Calculated properties

DFT-r2SCAN gives rhombohedral B13N2 a B 2p contribution to N(EF) in states per eV per B atom of 0.022 and a N 2p contribution to N(EF) in states per eV per N atom of 0.007.